Calculated properties

## gas-phase dissociation GaMeI → GaI + CH3
ωB97M-V//ωB97X-D3(BJ) results
remark: not checked against measurements
dissociation energy at 0 K: 0.91 eV

## the gas-phase dissociation SnH(OMe) → Sn(OMe) + H
r2SCAN-D4//ωB97X-D3(BJ) results
remark: not checked against measurements
dissociation energy at 0 K: 2.61 eV

## the gas-phase dissociation Si(CH2SiMe3)Cl3 → SiCl3 + CH2SiMe3
r2SCAN-D4//ωB97X-D3(BJ) results
remark: not checked against measurements
dissociation energy at 0 K: 3.71 eV

## gas-phase dissociation Si(NMe2)2(OEt) → Si(NMe2)(OEt) + NMe2
B2GP-PLYP-D3(BJ)//ωB97X-D3(BJ) results
remark: not checked against measurements
dissociation energy at 0 K: 1.89 eV

## gas-phase dissociation TiCl3(OSiMe3) → TiCl3 + OSiMe3
ωB97M-V//ωB97X-D3(BJ) results
remark: not checked against measurements
dissociation energy at 0 K: 4.62 eV

## gas-phase dissociation HfCp2Me2 → HfCpMe2 + Cp
B2GP-PLYP-D3(BJ)//ωB97X-D3(BJ) results
remark: not checked against measurements
dissociation energy at 0 K: 4.68 eV

## removal of CO from gaseous MnBr(CO)<sub>3</sub> to leave MnBr(CO)<sub>2</sub>
B2GP-PLYP-D3(BJ)//ωB97X-D3(BJ) results
remark: not checked against measurements; spin-contaminated
dissociation energy at 0 K: 1.76 eV

## dissociation of MoF(NH<sub>2</sub>) into Mo(NH<sub>2</sub>) and F in the gas phase
ωB97M-V//ωB97X-D3(BJ) results
remark: not checked against measurements; a structure keeps a stray imaginary mode
dissociation energy at 0 K: 5.58 eV

## dissociation of RhH(PF<sub>3</sub>)<sub>2</sub> into Rh(PF<sub>3</sub>)<sub>2</sub> and H in the gas phase
B2GP-PLYP-D3(BJ)//ωB97X-D3(BJ) results
remark: not checked against measurements
dissociation energy at 0 K: 2.72 eV

## dissociation of SiCl<sub>3</sub>Br into SiCl<sub>3</sub> and Br in the gas phase
r2SCAN-D4//ωB97X-D3(BJ) results
remark: not checked against measurements
dissociation energy at 0 K: 3.81 eV

## removal of CO from gaseous CoI(CO)<sub>2</sub> to leave CoI(CO)
ωB97M-V//ωB97X-D3(BJ) results
remark: not checked against measurements
dissociation energy at 0 K: 0.87 eV

## the gas-phase dissociation MoS2 → MoS + S
ωB97M-V//ωB97X-D3(BJ) results
remark: not checked against measurements
dissociation energy at 0 K: 4.49 eV